Simulation summary

ZrSn2S6 [C2/m], atomically thin sheet, 2 layers / r2SCAN+D3(BJ) / electron affinity 5.6 eV
Sn4S5Se3 [P3m1], sheet, 2 layers / DFT-LDA (remark: doubtful) / electron affinity 5.5 eV
rutile TiO2, (100) surface plane, 13.9 Å film / GGA-PBE / electron affinity 5.4 eV; vs experimental value: TiO2 (rutile, P42/mnm): electron affinity = 4 eV (single crystal, vacuum-reduced n-type, derived using Au work function 4.9 eV, Au Schottky barrier height)
reidite (ZrSiO4) [I41/a], (001) surface plane, 5.3 Å film / HSE06@PBE / electron affinity 2.5 eV
BaCd2Sb2 [P-3m1], (10-11) surface plane, 7.5 Å film / GGA-PBE / electron affinity 3.1 eV
MgZn2S2Se [P3m1], (11-20) surface, 7.9 Å film / PW91 / electron affinity 3.3 eV
Ca2PbO4 [Pbam], (010) surface plane, 19.8 Å film / GGA-PBE / electron affinity 3.6 eV
zinc-blende CdTe [F-43m], (110) surface, 4.6 Å film / HSE06@PBE / electron affinity 3.1 eV; vs experimental value: CdTe (F-43m): electron affinity = 4.2 eV
MgAl2H8 [P-3m1], sheet, 2 layers / SCAN / electron affinity 2.9 eV
ordered Hf0.5Zr0.5Se3, atomically thin sheet / r²SCAN (remark: doubtful) / electron affinity 4.7 eV
tetragonal WO3 [P4/ncc], (100) surface, 13.4 Å film / HSE / electron affinity 7.6 eV; vs experimental value: WO3 (P21/c): electron affinity = 6.4 eV
BiSbSe3 [R3m], atomically thin sheet, 2 layers / HSE (remark: doubtful) / electron affinity 5.0 eV
3C-SiC, (110) surface plane, 4.6 Å film, hydrogen-capped / r²SCAN / electron affinity 2.3 eV
YScInN3 [P3m1], (11-20) surface, 10.0 Å film / PBE0 / electron affinity 1.9 eV
Ga2SbBi [I-42d], (110) surface, 8.9 Å film / GGA-PBEsol / electron affinity 4.1 eV
Mo2WTe6, atomically thin sheet / LAK / electron affinity 3.5 eV
TiGeO4 [Cmmm], (010) surface plane, 6.5 Å film / BLYP / electron affinity 5.7 eV
ZrPtSe4 [P2/m], atomically thin sheet, 4 layers / PBE+D3(BJ) (remark: doubtful: the cells may differ in a second way, such as a distortion that only some of them made, so their differences needn't come from the stated change) / electron affinity 4.8 eV
ordered In0.5Al0.5Sb [P3m1], (11-20) surface plane, 6.7 Å film / HSE06@PBE / electron affinity 4.2 eV
BiAsSeTe2 [R3m], atomically thin sheet, 1 layer / PBE+D3(BJ) / electron affinity 4.3 eV
orthorhombic ZnSiN2 [Pna21], (100) surface plane, 13.2 Å film / PBE+D3(BJ) / electron affinity 3.2 eV
wurtzite AlN [P63mc], (10-10) surface, 13.5 Å film / PW91 / electron affinity 3.0 eV; vs experimental value: AlN (wurtzite, P63mc): electron affinity = 1.9 eV (298 K)
WSSe [R3m], sheet, 3 layers / PBE+D3(BJ) (remark: doubtful) / electron affinity 5.1 eV
GeSi5 [Imm2], (010) surface plane, 5.8 Å film, hydrogen-capped / r²SCAN / electron affinity 3.2 eV
TlI, atomically thin sheet / r²SCAN / electron affinity 2.4 eV
SnSb2Te4 [R-3m], sheet, 2 layers / TPSS / electron affinity 4.3 eV
Janus SnSSe [P3m1], atomically thin sheet, 3 layers / r²SCAN (remark: doubtful) / electron affinity 5.1 eV
In3PAs2 [P3m1], (11-20) surface, 4.3 Å film / GGA-PBE / electron affinity 3.6 eV
Al2O3, (0001)-oriented film, about 9 Å thick, with Ga for the outermost Al / optB88-vdW / electron affinity 2.6 eV
CdSb2 [Pna21], (100) surface, 22.7 Å film / PBE+D3(BJ) / electron affinity 3.5 eV
PbSiGe2 [P3m1], (11-20) surface plane, 8.3 Å film / GGA-PBEsol / electron affinity 4.4 eV
ordered Sn0.5Ge0.5O2 [Cmmm], (010) surface plane, 9.8 Å film / RPBE / electron affinity 6.0 eV